DFT results

crystal, symmetry, case, functional, remark, result
ferroelectric Pca2_1 Hf0.5Zr0.5O2(001) film sandwiched between W(110) electrodes under short-circuit conditions, -, "8 cation planes thick, ordered alloy, bcc W strained to fit the film, abrupt single-domain model, polarization counted from cubic fluorite, with Ti in place of the metal of the electrode's first plane at its top interface, polarized toward the top interface", RPBE on r2SCAN+rVV10 geometries, "not checked against measurements; a band edge is near the Fermi level in r2SCAN+rVV10, so carriers may spill into the film; electrons in the film probably pin an interface's barrier", change of the top interface's conduction-band barrier relative to the unmodified interface -1.58 eV
fluorine-passivated wurtzite ZnO(10-10) with 11.9 fluorine atoms per nm², -, "ligand transfer F* + Al(NMe2)3 → NMe2* + AlF(NMe2)2, which hands NMe2 to a top Zn atom (originally bonded to 4 F and 1 O), 1.34 nm² cell", r2SCAN+rVV10, "not checked against measurements; its electronic state is in doubt; the surface is metastable, as it has a lower form", "energy of the deepest well located, relative to the separated reactants -3.54 eV; ΔE_rxn from the most strongly bound state found to the separated products 2.47 eV"
clean Ru(0001), -, "band of the rock of CH3 bonded to N (mixed with the antisymmetric deformation of CH3 bonded to N; the highest in wavenumber of 4 such; 5 modes per cell) at the reacting site after the step Ta(NMe2)5 → Ta(NMe2)4* + NMe2*, 1.0 nm² cell", r2SCAN+rVV10, not checked against measurements; the product may have lower forms, absolute IR intensity A per cell (E-field perpendicular to the surface) 19 km/mol
clean Cu(100), -, "N atom (in C6H18N3Sn; bonded to 2 C and Sn, and to Cu of the surface) of reacted Sn(NMe2)4 (split into C6H18N3Sn (on Cu) and C2H6N (on Cu)), coverage 0.99 per nm²", r2SCAN ΔSCF on r2SCAN+rVV10 geometries, not checked against measurements; other products may be lower, "vacuum-referenced N 1s binding-energy shift (using the adsorbate-free surface work function) relative to N bonded to 2 C and Sn in gaseous Sn(NMe2)4 -0.77 eV; initial-state ΔBE of N 1s (reference: N bonded to 2 C and Sn in Sn(NMe2)4 vapor, work function of the adsorbate-free surface added) 1.49 eV; final-state (screening) part of the N 1s shift (relative to N bonded to 2 C and Sn in gaseous Sn(NMe2)4, after adding the adsorbate-free surface's work function) -2.26 eV"
gas-phase reaction Mo((CH3)3CN)2(N(CH3)2)2 + SiH3OH → Mo((CH3)3CN)2(N(CH3)2)(OSiH3) + HN(CH3)2, -, "second reactant: a molecular model of a lone silanol, in its smallest model; surface modeled: silica", transition-state theory with Eckart tunneling on PW6B95-D3(BJ)//ωB97X-D3(BJ), "not checked against measurements; overstated, as the saddle lies below the reactants", log₁₀[k_∞(100 °C)/(cm³ molec⁻¹ s⁻¹)] -15.1; log₁₀[k_∞(200 °C)/(cm³ molec⁻¹ s⁻¹)] -15.4; log₁₀[k_∞(300 °C)/(cm³ molec⁻¹ s⁻¹)] -15.5; log₁₀[k_∞(400 °C)/(cm³ molec⁻¹ s⁻¹)] -15.5
h-BN, P63/mmc, "vacancy of N, net spin 0 μB at charge +1 and 1 μB at charge 0", HISS, such values missed their lab check, emission FWHM at 0 K for electron capture in charge state +1 0.39 eV; free-to-bound emission linewidth at 0 K (hole capture in charge state 0) 0.62 eV
first intermediate in the aqueous cleavage of the Si-O bond of SiF3-OAl(OH)3⁻ (a cluster model of a silicate of Al) by water (helped by H3PO4), -, "3 further explicit waters, etchant at 1 mol/L, associative path; at this point: adduct", ωB97M-V/SMD//B3LYP-D4, -, Si(central)–O(leaving) Wiberg index 0.75; IAO partial charge of the central Si 1.96 e; IAO atomic charge on the departing O atom -1.04 e
"solid Ti(C13H21)(C7H7) (C13H21 has SMILES CC(C)(C)c1cc[c-](C(C)(C)C)c1, C7H7 has SMILES C1=CC=C[CH-]C=C1)", -, "molecular crystal, space group P21/c, 4 formula units per primitive cell, hypothetical packing copied from the Zr analogue", rev-vdW-DF2, this method missed its lab check on differences between like compounds; this functional's sublimation energies depend on the pseudopotentials, "sublimation energy excluding zero-point and thermal contributions 123.6 kJ/mol; enthalpy of sublimation at 298 K, estimated as the static sublimation energy minus 2RT 118.7 kJ/mol; negative of the intermolecular contribution to the lattice energy (−U_inter) 125.5 kJ/mol; negative of the monomer deformation energy in the crystal (−E_def) -1.9 kJ/mol"
clean Ir(111), -, "ordered monolayer of the alkyne C6H10 (R-C≡CH → RCC* + ½ H2, R = butyl), 4.49 molecules per nm², 2 per cell", rev-vdW-DF2, this kind of calculation missed its lab check; such changes were mostly too negative, work function difference (coated minus uncoated) -2.26 eV
"initially bare amorphous HfO2, after adsorbing 10.0 HCl per nm²", -, 1.20 nm² cell, r2SCAN+rVV10, "a rebuilt layer, which a real surface needn't reach; from a provisional projection; one patch of a glass that a learned potential made", "pre-modification mean ICOHP of the back bonds to O that survive, at surface Hf that becomes bonded to 1 added Cl -5.20 eV; ⟨ICOHP⟩ of intact Hf–O backbonds, after modification, surface Hf with 1 added Cl -5.02 eV"
"TiN/Al0.67Sc0.33N/TiN stack in short circuit ((0001)-oriented wurtzite film, Ti-terminated (111) electrodes)", -, "8 cation planes thick, ordered alloy with zigzag chains of the rarer cation, rock-salt TiN strained to fit the film, abrupt single-domain model, polarized from bottom to top, with one added N atom in the bottom electrode, one per 55 Å², neutral cell, planes counted from the interface that the polarization points away from", r2SCAN+rVV10, not checked against measurements; the electrode is strained by up to 5.6%; an electrode reconstructed; the added atom left the layer that it was put in, "layer-projected DOS at the Fermi energy, cation layer 7 0.0070 per eV per cation; layer-projected DOS at the Fermi energy, cation layer 8 0.027 per eV per cation"
luzonite Ga0.75Al0.25As, P-43m, "interstitial Cr (Cr_i), an ordered alloy", DD-RSH-CAM, a lower state may be missing; a charge may not be stable; this method missed its lab check, most positive stable charge 2 e